Computed values

orthorhombic NiNb2S4 in Pnnm, No. 58
functional: r²SCAN
g(EF): 0.035 per eV per atom